DFT results

crystal & symmetry & method & theoretical band gap [eV] \\
\hline
hexagonal intermetallic TaCo$_3$ & P6$_3$/mmc & HSE03 & 0.0 \\